DFT results

| Crystal | Case | Method | Remark | Result |
|---|---|---|---|---|
| freestanding Hf0.5Zr0.5O2 membrane with (111) faces and 8 cation layers, derived from the centrosymmetric Pbcn polymorph | indexed on a 4.9 × 5.7 × 5.2 Å cell, Hf and Zr in alternate planes, bare | r²SCAN+rVV10 | not checked against measurements; it may have no barrier to the lower form; only metastable | mean bond length in cation layer 7 (counted from the face with the higher vacuum level) 2.088 Å; mean bond length in cation layer 8 (counted from the face with the higher vacuum level) 2.057 Å |
| free-standing (101) slab of polar orthorhombic (Pca21) ZrO2 with 8 cation layers | polar axis c, with 1 × (O added as a peroxide) on each face per 37 Å² cell | r²SCAN+rVV10 | not checked against measurements; it may have no barrier to the lower form; only metastable | mean bond length in cation layer 7 (counted from the polarization's positive face) 2.111 Å; mean bond length in cation layer 8 (counted from the polarization's positive face) 2.109 Å |